DFT (r2SCAN) predicts that PtGaTaO$_{6}$ (space group P4$_{2}$nm) (at 600 K) has a lattice thermal conductivity κ$_{L}$ in the a direction of 6.5 W/(m K), a κ$_{lat}$ (b axis) of 6.5 W/(m K) and a κ$_{L}$,c of 6.7 W/(m K).

DFT (r2SCAN) gives CaMnSe2 (space group R-3m) (at 300 K) a lattice thermal conductivity κ$_{L}$ in the a direction of 2.5 W/(m K), a κ$_{lat}$ (b axis) of 2.5 W/(m K) and a κ$_{L}$,c of 3.1 W/(m K).

r2SCAN+U gives cobalt tellurite (CoTeO$_{3}$) (space group Pnma) (at 300 K) a lattice thermal conductivity κ$_{L}$ in the a direction of 3.3 W/(m K), a κ$_{lat}$ (b axis) of 4.0 W/(m K) and a κ$_{L}$,c of 2.9 W/(m K).

r2SCAN+rVV10 gives GeSb (space group C2/m) (at 600 K) a κ$_{ph}$ of 3.3 W/(m K), a κ$_{L}$ (isotopically pure) of 3.4 W/(m K), a lattice thermal conductivity including grain-boundary scattering (100 nm grains) of 2.2 W/(m K), a phonon thermal diffusivity D$_{ph}$ of 2.3 mm²/s, a C$_{V}$ of 1.45 MJ/(m³ K) and an anharmonic phonon linewidth as a percentage of phonon frequency (weighted by heat capacity) of 1.6.

r2SCAN+rVV10 predicts that Gd$_{3}$Au$_{3}$Bi$_{4}$ (space group I-43d) (at 600 K) has a κ$_{ph}$ of 0.71 W/(m K), a κ$_{L}$ (isotopically pure) of 0.71 W/(m K), a lattice thermal conductivity including grain-boundary scattering (100 nm grains) of 0.56 W/(m K), a phonon thermal diffusivity D$_{ph}$ of 0.44 mm²/s, a C$_{V}$ of 1.60 MJ/(m³ K) and an anharmonic phonon linewidth as a percentage of phonon frequency (weighted by heat capacity) of 3.6.

DFT (r2SCAN) gives γ-copper(II) molybdate (at 600 K) a lattice thermal conductivity κ$_{L}$ in the a direction of 2.1 W/(m K), a κ$_{lat}$ (b axis) of 1.2 W/(m K) and a κ$_{L}$,c of 1.5 W/(m K).

DFT (r2SCAN) gives ZnPt3O6 (space group Cmmm) (at 300 K) a κ$_{ph}$ of 22 W/(m K), a κ$_{L}$ (isotopically pure) of 22 W/(m K), a lattice thermal conductivity including grain-boundary scattering (100 nm grains) of 11 W/(m K), a phonon thermal diffusivity D$_{ph}$ of 8.0 mm²/s, a C$_{V}$ of 2.71 MJ/(m³ K) and an anharmonic phonon linewidth as a percentage of phonon frequency (weighted by heat capacity) of 1.2.

r2SCAN+rVV10 gives Mg$_{2}$P$_{2}$Se$_{6}$ (space group C2/m) (at 300 K) a κ$_{ph}$ of 5.3 W/(m K), a κ$_{L}$ (isotopically pure) of 5.4 W/(m K), a lattice thermal conductivity including grain-boundary scattering (100 nm grains) of 3.1 W/(m K), a phonon thermal diffusivity D$_{ph}$ of 3.4 mm²/s, a C$_{V}$ of 1.55 MJ/(m³ K) and an anharmonic phonon linewidth as a percentage of phonon frequency (weighted by heat capacity) of 1.6.

r2SCAN+rVV10 predicts that BaCa2Bi2 (space group P-3m1) (at 600 K) has a lattice thermal conductivity κ$_{L}$ in the a direction of 1.4 W/(m K), a κ$_{lat}$ (b axis) of 1.4 W/(m K) and a κ$_{L}$,c of 1.4 W/(m K).

DFT (r2SCAN) gives SrTiSi$_{2}$O$_{7}$ (space group Cmcm) (at 300 K) a lattice thermal conductivity κ$_{L}$ in the a direction of 5.4 W/(m K), a κ$_{lat}$ (b axis) of 2.2 W/(m K) and a κ$_{L}$,c of 5.2 W/(m K).

r2SCAN+U predicts that Nd$_{2}$CoMnO$_{6}$ (space group P2$_{1}$/c) (at 600 K) has a κ$_{ph}$ of 3.0 W/(m K), a κ$_{L}$ (isotopically pure) of 3.0 W/(m K), a lattice thermal conductivity including grain-boundary scattering (100 nm grains) of 2.4 W/(m K), a phonon thermal diffusivity D$_{ph}$ of 0.90 mm²/s, a C$_{V}$ of 3.35 MJ/(m³ K) and an anharmonic phonon linewidth as a percentage of phonon frequency (weighted by heat capacity) of 4.6.

DFT (r2SCAN) predicts that SrP$_{3}$ (space group C2/m) (at 600 K) has a κ$_{ph}$ of 1.4 W/(m K), a κ$_{L}$ (isotopically pure) of 1.4 W/(m K), a lattice thermal conductivity including grain-boundary scattering (100 nm grains) of 1.1 W/(m K), a phonon thermal diffusivity D$_{ph}$ of 0.79 mm²/s, a C$_{V}$ of 1.78 MJ/(m³ K) and an anharmonic phonon linewidth as a percentage of phonon frequency (weighted by heat capacity) of 3.3.

DFT (r2SCAN) gives YSc(AsO$_{4}$)$_{2}$ (space group I-4m2) (at 600 K) a lattice thermal conductivity κ$_{L}$ in the a direction of 3.5 W/(m K), a κ$_{lat}$ (b axis) of 3.5 W/(m K) and a κ$_{L}$,c of 4.3 W/(m K).

DFT (r2SCAN) predicts that Nd$_{2}$HgO$_{4}$ (space group C2/m) (at 300 K) has a lattice thermal conductivity κ$_{L}$ in the a direction of 6.5 W/(m K), a κ$_{lat}$ (b axis) of 6.0 W/(m K) and a κ$_{L}$,c of 6.5 W/(m K).

DFT (r2SCAN) predicts that rhombohedral ordered Sr₀.₅Ca₀.₅In₂O₄ (space group No. 160) (evaluated at temperature T = 300 K) has a lattice thermal conductivity κ$_{L}$ in the a direction of 5.8 W/(m K), a κ$_{lat}$ (b axis) of 5.8 W/(m K) and a κ$_{L}$,c of 5.5 W/(m K).

r2SCAN+rVV10 gives YMnTe$_{3}$ (space group P2$_{1}$/m) (at 300 K) (remark: metallic, and in good metals electrons carry most of the heat; the lattice part leaves out scattering by electrons, so may be too high) a lattice thermal conductivity κ$_{L}$ in the a direction of 0.99 W/(m K), a κ$_{lat}$ (b axis) of 1.8 W/(m K) and a κ$_{L}$,c of 1.5 W/(m K).